First-principles data

1. ordered MoSe0.25Te1.75 (space group P3m1, no. 156): rev-vdW-DF2 volume 24.7 Å³ per atom